DFT results

crystal	space group	functional	average volume per atom [A^3/atom]
CaMg2Ag2	I4/mmm	r²SCAN	23.3
AuInSn	I4/mmm, No. 139	vdW-DF3-opt2	23.3